{"compound": "C12H13N3O6", "space_group": "P21", "method": "r2SCAN+rVV10", "average atomic basin volume of carbon from Bader analysis [Å^3]": 8.8, "average atomic basin volume of hydrogen from Bader analysis [Å^3]": 5.0, "average atomic basin volume of oxygen from Bader analysis [Å^3]": 15.2, "average atomic basin volume of nitrogen from Bader analysis [Å^3]": 10.5}
{"compound": "Rh2MoO6", "space_group": "P42/mnm", "method": "DFT (r2SCAN)", "average atomic basin volume of rhodium from Bader analysis [Å^3]": 11.4, "average atomic basin volume of molybdenum from Bader analysis [Å^3]": 8.8, "average atomic basin volume of oxygen from Bader analysis [Å^3]": 10.8}
{"compound": "TlMgVCl6", "space_group": "C2/c", "method": "r2SCAN+U+rVV10", "average atomic basin volume of thallium from Bader analysis [Å^3]": 32.6, "average atomic basin volume of magnesium from Bader analysis [Å^3]": 5.4, "average atomic basin volume of vanadium from Bader analysis [Å^3]": 9.4, "average atomic basin volume of chlorine from Bader analysis [Å^3]": 31.1}
{"compound": "Zr5AlSb2", "space_group": "I4/mcm", "method": "DFT (r2SCAN)", "average atomic basin volume of zirconium from Bader analysis [Å^3]": 18.0, "average atomic basin volume of aluminum from Bader analysis [Å^3]": 21.9, "average atomic basin volume of antimony from Bader analysis [Å^3]": 30.4}
{"compound": "Zr3Pd3Sb4", "space_group": "I-43d", "method": "DFT (r2SCAN)", "average atomic basin volume of zirconium from Bader analysis [Å^3]": 15.4, "average atomic basin volume of palladium from Bader analysis [Å^3]": 20.4, "average atomic basin volume of antimony from Bader analysis [Å^3]": 25.4}
{"compound": "Y2Ag3MgSe6", "space_group": "C2/m", "method": "DFT (r2SCAN)", "average atomic basin volume of silver from Bader analysis [Å^3]": 20.3, "average atomic basin volume of yttrium from Bader analysis [Å^3]": 15.1, "average atomic basin volume of magnesium from Bader analysis [Å^3]": 6.5, "average atomic basin volume of selenium from Bader analysis [Å^3]": 31.1}
{"compound": "YCo2B2", "space_group": "C2/c", "method": "DFT (r2SCAN)", "average atomic basin volume of yttrium from Bader analysis [Å^3]": 13.7, "average atomic basin volume of cobalt from Bader analysis [Å^3]": 13.0, "average atomic basin volume of boron from Bader analysis [Å^3]": 9.6}
{"compound": "Ca3Au2In9", "space_group": "Immm", "method": "DFT (r2SCAN)", "average atomic basin volume of calcium from Bader analysis [Å^3]": 15.5, "average atomic basin volume of gold from Bader analysis [Å^3]": 27.1, "average atomic basin volume of indium from Bader analysis [Å^3]": 27.4}
{"compound": "Mg2Ir5B2As", "space_group": "P4/mbm", "method": "DFT (r2SCAN)", "average atomic basin volume of magnesium from Bader analysis [Å^3]": 5.1, "average atomic basin volume of iridium from Bader analysis [Å^3]": 18.9, "average atomic basin volume of boron from Bader analysis [Å^3]": 6.4, "average atomic basin volume of arsenic from Bader analysis [Å^3]": 13.2}
{"compound": "Sr7TiN6", "space_group": "Pbcn", "method": "DFT (r2SCAN)", "average atomic basin volume of strontium from Bader analysis [Å^3]": 19.0, "average atomic basin volume of titanium from Bader analysis [Å^3]": 8.7, "average atomic basin volume of nitrogen from Bader analysis [Å^3]": 20.9}
{"compound": "RhPt4Cu5", "space_group": "P-1", "method": "DFT (r2SCAN)", "average atomic basin volume of rhodium from Bader analysis [Å^3]": 14.1, "average atomic basin volume of platinum from Bader analysis [Å^3]": 16.8, "average atomic basin volume of copper from Bader analysis [Å^3]": 10.5}
{"compound": "KZnInBr4", "space_group": "P21/m", "method": "r2SCAN+rVV10", "average atomic basin volume of potassium from Bader analysis [Å^3]": 21.8, "average atomic basin volume of zinc from Bader analysis [Å^3]": 13.3, "average atomic basin volume of indium from Bader analysis [Å^3]": 31.3, "average atomic basin volume of bromine from Bader analysis [Å^3]": 38.9}
{"compound": "MoCr5", "space_group": "Cmmm", "method": "DFT (r2SCAN)", "average atomic basin volume of molybdenum from Bader analysis [Å^3]": 16.9, "average atomic basin volume of chromium from Bader analysis [Å^3]": 12.6}
{"compound": "Pd13Si2", "space_group": "P-1", "method": "DFT (r2SCAN)", "average atomic basin volume of palladium from Bader analysis [Å^3]": 15.5, "average atomic basin volume of silicon from Bader analysis [Å^3]": 9.3}
{"compound": "LaCu2Al5", "space_group": "Immm", "method": "DFT (r2SCAN)", "average atomic basin volume of lanthanum from Bader analysis [Å^3]": 22.7, "average atomic basin volume of copper from Bader analysis [Å^3]": 26.0, "average atomic basin volume of aluminum from Bader analysis [Å^3]": 13.1}
{"compound": "Cs2HgTaBr6", "space_group": "Pmmn", "method": "r2SCAN+rVV10", "average atomic basin volume of cesium from Bader analysis [Å^3]": 39.0, "average atomic basin volume of mercury from Bader analysis [Å^3]": 43.0, "average atomic basin volume of tantalum from Bader analysis [Å^3]": 13.5, "average atomic basin volume of bromine from Bader analysis [Å^3]": 37.4}